DFT results

Compound  Space group  Case  measured  Theory  Calculated band gap [eV]
GaAl₃P₄  P3m1  -  -  r2SCAN  2.0
rhombohedral barium titanium oxide  -  -1.6% uniaxial deformation along [11̄00]  unstrained BaTiO3 (P4mm): band gap = 3.05 eV (ceramic, 298 K)  HSE06  3.7